First-principles data

## Pd-Pt-Zn compound PdPt4Zn5 in P4/mmm, No. 123
DFT-r2SCAN results
shear modulus: 70.4 GPa
Young's modulus: 188 GPa
Poisson ratio: 0.34
density: 14.3 g/cm³
hydrostatic bulk modulus: 190 GPa
universal anisotropy index: 0.74

## CaGaSn in P63/mmc
DFT-r2SCAN results
shear modulus: 33.5 GPa
Young's modulus: 81.3 GPa
Poisson ratio: 0.21
density: 4.95 g/cm³
hydrostatic bulk modulus: 45.3 GPa
universal anisotropy index: 0.26

## Cr-Rh compound Cr3Rh5 in Cmmm, No. 65
DFT-r2SCAN results
shear modulus: 126 GPa
Young's modulus: 315 GPa
Poisson ratio: 0.25
density: 10.2 g/cm³
hydrostatic bulk modulus: 208 GPa
universal anisotropy index: 0.63

## LaNiRhSnP in P4/nmm
DFT-r2SCAN results
shear modulus: 69.9 GPa
Young's modulus: 178 GPa
Poisson ratio: 0.28
density: 8.29 g/cm³
hydrostatic bulk modulus: 132 GPa
universal anisotropy index: 0.34